When an N atom (in C10H29N5Ta; bonded to 2 C and Ta; N-C 1.45 to 1.46 Å, N-Ta 2.06 Å; one of 2 alike) of reacted Ta(NMe2)5 (split into C8H23N4Ta (on N and Si), H (on N) and C2H6N (on Si)) on bare (0001) β-Si₃N₄ (coverage 0.67 per nm²) is calculated with r2SCAN on r2SCAN+rVV10 geometries (remark: the surface is metastable, as it has a lower form; other products may be lower), the ground-state Bader charge of N is -1.18 e, the q_Bader(N) with the core hole (hole charge included) is -1.16 e and the number of electrons gained by the adsorbate on core-hole formation from Bader analysis, which overestimates the charge transfer is 0.24.